Simulation summary

Calculations on HfZrCN (space group P-6m2) with PBEsol yield a bulk modulus of 248 GPa.

Calculations on GaBiO₄ (space group Cmmm) with HSE06 yield a bulk modulus of 188 GPa.

Calculations on SbN₂F₅ (space group Immm) with rVV10 yield a bulk modulus of 16 GPa.

With MACE-MPA-0 (machine-learned potential), we obtain for CdHg₅S₂Te₄ (space group P3m1) a bulk modulus of 37 GPa.

With PET-OMAD-S (machine-learned potential), we obtain for BaCu₂AsP (space group I4mm) a bulk modulus of 56 GPa.

Calculations on HfFeGa₅ (space group P4/mmm) with PBEsol yield a bulk modulus of 123 GPa.

Calculations on FeMn₂Pt₂Ni₄ (space group Immm) with PBEsol (remark: not the ground state) yield a bulk modulus of 182 GPa.

With r²SCAN, we obtain for Ba₂Pt₃Ga (space group Pmm2) a bulk modulus of 71 GPa.

With Stillinger-Weber (force field), we obtain for Cd3Zn3S5Se (space group P3m1) a bulk modulus of 75 GPa.

Calculations on Sc₂RuNi (space group P4/mmm) with r²SCAN yield a bulk modulus of 134 GPa.

With PET-MAD-S 1.6 (machine-learned potential), we obtain for MgY₂ScC (space group P4/mmm) a bulk modulus of 77 GPa.

Calculations on mercury telluride (space group P6₃/mmc) with PBEsol yield a bulk modulus of 57 GPa. Experiment gives HgTe (F-43m) a bulk modulus of 47.59 GPa.

With PBEsol, we obtain for Ti₂Co₃NiAl₆ (space group I4mm) a bulk modulus of 156 GPa.

With PET-OMat-S+D3(BJ) (machine-learned potential), we obtain for ScAs₃Se₆ (space group R3m) a bulk modulus of 36 GPa.

With N12, we obtain for PdSnSb (space group F-43m) a bulk modulus of 92 GPa.

With Stillinger-Weber (force field), we obtain for Cd₅S₃SeTe (space group R3m) a bulk modulus of 55 GPa.

With PET-MAD-S 1.6 (machine-learned potential), we obtain for Lu₄Se₅S (space group P-1) a bulk modulus of 51 GPa.

Calculations on stannite copper zinc germanium selenide (space group I-42m) with PET-OMAD-S (machine-learned potential) yield a bulk modulus of 67 GPa.

With PBEsol, we obtain for TaWRu (space group Amm2) a bulk modulus of 276 GPa.

With rVV10, we obtain for Gd₂In₂Se₅S (space group Cm) a bulk modulus of 37 GPa.

Calculations on In3Al2P3N2 (space group R3m) with PET-OMat-S+D3(BJ) (machine-learned potential) yield a bulk modulus of 85 GPa.

With r²SCAN, we obtain for SrMg5As4 (space group P-3m1) a bulk modulus of 56 GPa.

Calculations on GeSn₂S₅Se (space group P3m1) with MACE-MPA-0+D3(BJ) (machine-learned potential) yield a bulk modulus of 38 GPa.

Calculations on BaZnSi₃ (space group I4mm) with MACE-MPA-0 (machine-learned potential) yield a bulk modulus of 59 GPa.